DFT results

crystal & case & functional & remark & potential energy U, with U = 0 for the slab at rest and the projectile infinitely far away [eV] \\
\hline
silicon (100) (clean p(2×2) buckled-dimer starting surface, added fluorine coverage 13.5 nm⁻²) & one impact of a neutral 25 eV Ar atom, incident along the normal, aimed at a point 0.1 Å from the highest atom, which is F, on a line that passes 0.10 Å from F 1.0 Å above the top and 1.01 Å from Si 0.2 Å below the top, slab at 0 K, at the moment of the greatest force on the projectile & r2SCAN+rVV10 on r2SCAN geometries & not checked against measurements; one trajectory, not a mean & 9.45 \\
reconstructed adsorbate-free β-Si$_{3}$N$_{4}$(0001) & one impact of a neutral 25 eV O atom, incident along the normal, aimed at a point 0.1 Å from the highest Si atom, on a line that passes 0.10 Å from Si 0.6 Å below the top and 1.66 Å from N at the top, slab at 0 K, at the moment of the greatest force on the projectile & r2SCAN+rVV10 on r2SCAN geometries & not checked against measurements; one trajectory, not a mean & 17.10 \\
non-crystalline SiO$_{2}$ having 1.4 free OH groups per nm² of surface & one impact of a neutral 50 eV Ar atom, incident at 55° from the normal, on a line that passes 1.36 Å from O 3.6 Å below the top and 1.60 Å from O 4.2 Å below the top, slab at 0 K, at the moment of the greatest force on the projectile & RPBE on r2SCAN geometries & not checked against measurements; one trajectory, not a mean; a learned potential made the glass & 21.31 \\
clean TiN(100) & one impact of a neutral 5 eV Cl atom, incident along the normal, aimed at a point 0.1 Å from the highest Ti atom, on a line that passes 0.10 Å from Ti 0.2 Å below the top and 0.10 Å from N 2.2 Å below the top, slab at 0 K, at the moment of the greatest force on the projectile & r2SCAN meta-GGA & not checked against measurements; one trajectory, not a mean & 3.19 \\